Calculated properties

crystal; space group; theory; speed of sound (longitudinal, polycrystalline) [km/s]; transverse sound velocity vt of the polycrystalline aggregate [km/s]; elastic Debye temperature θD [K]
ordered TaSi0.5Ge1.5; C2, monoclinic; DFT-PBEsol; 5.184; 2.943; 390.5